Computed values

When Sc2SnP (space group Cmcm) is calculated with r2SCAN, the energy of formation is -1.12 eV per atom.

When Y2FeGa3 (space group P63/mmc) is calculated with r2SCAN, the energy of formation is -0.51 eV per atom.